DFT-PBE gives MgScAu<sub>6</sub> intermetallic [P-3m1, #164] ((2+2) SL) a D(E) averaged from about 0.4 eV below to about 0.4 eV above E<sub>F</sub> of 0.463 states/eV per atom. DFT-PBE predicts that YAgMg [P63/mmc] has a D(E) averaged from about 0.4 eV below to about 0.4 eV above E<sub>F</sub> of 0.791 states/eV per atom. PBE+D3(BJ) predicts that VSnSe<sub>4</sub> (vanadium tin selenide) [P-3m1, #164] has a D(E) averaged from about 0.4 eV below to about 0.4 eV above E<sub>F</sub> of 0.498 states/eV per atom, a spin polarization P close to the Fermi level of 67.04 % and a maximum atom-resolved spin moment of 1.283 μB. DFT-PBE predicts that PdPtBiSn intermetallic [P-6m2, #187] ((2+2) SL) (remark: doubtful: the k-mesh, or the interpolation on it, may be too coarse) has a D(E) averaged from about 0.4 eV below to about 0.4 eV above E<sub>F</sub> of 0.489 states/eV per atom. DFT (LDA) predicts that SnZrSe<sub>2</sub>S<sub>2</sub> [P2/m, #10] ((2+2) SL) has a D(E) averaged from about 0.4 eV below to about 0.4 eV above E<sub>F</sub> of 0.250 states/eV per atom. DFT-PBE gives NiPd intermetallic [P4/nmm, #129] ((4+4) SL) a D(E) averaged from about 0.4 eV below to about 0.4 eV above E<sub>F</sub> of 1.543 states/eV per atom, a spin polarization P close to the Fermi level of -47.98 % and a maximum atom-resolved spin moment of 0.747 μB. DFT-PBEsol gives CoNiPtCu<sub>3</sub> intermetallic [P3m1, #156] ((2+2) SL) (remark: doubtful) a D(E) averaged from about 0.4 eV below to about 0.4 eV above E<sub>F</sub> of 0.802 states/eV per atom and a spin polarization P close to the Fermi level of -47.71 %. RPBE gives hcp Nb [P63/mmc] a D(E) averaged from about 0.4 eV below to about 0.4 eV above E<sub>F</sub> of 1.371 states/eV per atom. DFT-PBEsol predicts that B1 hafnium mononitride has a D(E) averaged from about 0.4 eV below to about 0.4 eV above E<sub>F</sub> of 0.298 states/eV per atom. DFT (LDA) predicts that Hg<sub>2</sub>Mn<sub>6</sub>CN [P4/mmm, #123] has a D(E) averaged from about 0.4 eV below to about 0.4 eV above E<sub>F</sub> of 1.045 states/eV per atom, a spin polarization P close to the Fermi level of -18.97 % and a maximum atom-resolved spin moment of 2.501 μB. DFT-PBE predicts that Ti2WMoSi4 [Pmm2] has a D(E) averaged from about 0.4 eV below to about 0.4 eV above E<sub>F</sub> of 0.456 states/eV per atom. PBE+D3(BJ) gives Sn<sub>4</sub>S<sub>4</sub>Se<sub>3</sub>Te [P3m1, #156] a D(E) averaged from about 0.4 eV below to about 0.4 eV above E<sub>F</sub> of 0.156 states/eV per atom. DFT-PBEsol predicts that CoPtPdNi [Pmmm] has a D(E) averaged from about 0.4 eV below to about 0.4 eV above E<sub>F</sub> of 1.371 states/eV per atom, a spin polarization P close to the Fermi level of -59.00 % and a maximum atom-resolved spin moment of 1.909 μB. DFT-PBE gives AlAg intermetallic [P4/mmm, #123] ((3+3) SL) a D(E) averaged from about 0.4 eV below to about 0.4 eV above E<sub>F</sub> of 0.363 states/eV per atom, a polarization-averaged intraband plasma energy of 8.502 eV, an intraband plasma frequency ω<sub>p</sub> (E ∥ ab) of 9.274 eV, a ħω_p,c of 6.697 eV, a mean ρ<sub>0</sub> × λ over crystal directions of 8.203 10⁻¹⁶ Ω m² and an in-plane ρ<sub>0</sub> × λ (⊥ c) of 6.927 10⁻¹⁶ Ω m². DFT-r2SCAN gives CoPdGeSi [Pm, #6] a D(E) averaged from about 0.4 eV below to about 0.4 eV above E<sub>F</sub> of 0.333 states/eV per atom. DFT-PBEsol gives HfTi intermetallic [P-6m2, #187] ((1+1) SL) a D(E) averaged from about 0.4 eV below to about 0.4 eV above E<sub>F</sub> of 1.107 states/eV per atom, a polarization-averaged intraband plasma energy of 3.851 eV, an intraband plasma frequency ω<sub>p</sub> (E ∥ ab) of 3.917 eV, a ħω_p,c of 3.715 eV, a mean ρ<sub>0</sub> × λ over crystal directions of 13.00 10⁻¹⁶ Ω m² and an in-plane ρ<sub>0</sub> × λ (⊥ c) of 13.39 10⁻¹⁶ Ω m².